otherwise H-saturated Si(110), reaction GeH3* → GeH* + H2(g) (elimination from an adsorbed fragment; the group's H leaves with one of its own H atoms) at two bonded surface atoms (Si-GeH3 and Si-H), 1.25 nm² simulation cell; r²SCAN+rVV10 (remark: the saddle covers only part of the step; the surface rearranged as it relaxed); R(H-H) in the transition-state geometry, new bond 1.12 Å; TS bond length of the shorter of the two Ge–H bonds that are cleaved 1.66 Å; transition-state interatomic distance of the Ge–H bond broken in the reaction, larger of two values 1.74 Å; minimum possible magnitude of the imaginary frequency at the saddle point 969 cm^-1
Si(111)-2×2 adatom surface, otherwise clean, reaction H* + H* → H2(g) (recombinative desorption) at an adatom and the nearest rest atom (Ge-H and Ge-H), 1.54 nm² simulation cell; r²SCAN+rVV10 (remark: its electronic state is in doubt); R(H-H) in the transition-state geometry, new bond 0.89 Å; TS bond length of the shorter of the two Ge–H bonds that are cleaved 1.88 Å; transition-state interatomic distance of the Ge–H bond broken in the reaction, larger of two values 1.98 Å; minimum possible magnitude of the imaginary frequency at the saddle point 136 cm^-1
otherwise H-saturated Ge(110), reaction SnH3* → SnH* + H2(g) (elimination from an adsorbed fragment; the group's H leaves with one of its own H atoms) at two bonded surface atoms (Ge-SnH3 and Ge-H), 1.36 nm² simulation cell; r²SCAN+rVV10 (remark: the surface rearranged as it relaxed); R(H-H) in the transition-state geometry, new bond 1.31 Å; TS bond length of the shorter of the two Sn–H bonds that are cleaved 1.85 Å; transition-state interatomic distance of the Sn–H bond broken in the reaction, larger of two values 1.98 Å; minimum possible magnitude of the imaginary frequency at the saddle point 968 cm^-1